Q: What does r2SCAN-D4/SMD//B3LYP-D4 with no outer waters give for the aqueous conversion of [Hf(NO3)(OH)3(H2O)3] (capped octahedral, singlet, ligand bound by 1 O) to [Hf(NO3)(OH)3(H2O)2] (octahedral, singlet, ligand bound by 1 O) (balanced by liquid water; ligand, in any protonation state: nitrate) (remark: not checked against measurements)?
A: The standard Gibbs energy difference (products − reactants) at 25 °C is -17.5 kJ mol⁻¹.

Task: estimate the LC-ωPBE-D3(BJ)/SMD//B3LYP-D4 with no outer waters result for the aqueous conversion of [CoCl3(OH)(H2O)2]⁻ (octahedral, singlet) to [CoCl3(OH)(H2O)]⁻ (trigonal bipyramidal, quintet) (balancing H2O in the liquid state) (remark: not checked against measurements; a closed shell was kept, though an open one is lower).
Answer: standard Gibbs energy difference (products − reactants) at 25 °C -35.3 kJ mol⁻¹